Computed values

1. initially bare Au(100), after adsorbing 8.9 S per nm², 1.34 nm² cell: r²SCAN+rVV10 (remark: a rebuilt layer, which a real surface needn't reach; from a provisional projection) mean ICOHP per S–Au bond, added S with 3 Au neighbours -2.72 eV, ICOBI-derived mean bond order of S–Au bonds formed by added S having 3 Au in the first coordination shell 0.44